PtNi₂ (#62) by r2SCAN meta-GGA -> ⟨V_Bader⟩(Ni) 10.6 Å3, ⟨V_Bader⟩(Pt) 16.2 Å3
Zn₃Ni₂Yb (#191) by r2SCAN meta-GGA -> ⟨V_Bader⟩(Yb) 16.2 Å3, ⟨V_Bader⟩(Ni) 14.7 Å3, ⟨V_Bader⟩(Zn) 14.9 Å3